Simulation summary

| formula | space group | functional | result |
|---|---|---|---|
| VNi2Ir2 | C2/m | r²SCAN | principal component of the electric field gradient at the iridium site -6.16 ×10²¹ V/m²; EFG asymmetry parameter η at the Ir site 0.50; Ir quadrupolar coupling constant CQ (absolute value) 122 MHz; frequency of the uppermost Ir NQR line 63.2 MHz |
| NbNi3Pt4 | No. 139 | r²SCAN | principal component of the electric field gradient at the platinum site 8.53 ×10²¹ V/m²; EFG asymmetry parameter η at the Pt site 0.45 |
| BaAu2Ga | No. 59 | r²SCAN | principal component of the electric field gradient at the gold site 23.2 ×10²¹ V/m²; EFG asymmetry parameter η at the Au site 0.21 |
| La3NiPt2ZnSn2 | No. 38 | r²SCAN | principal component of the electric field gradient at the platinum site 38.5 ×10²¹ V/m²; EFG asymmetry parameter η at the Pt site 0.18 |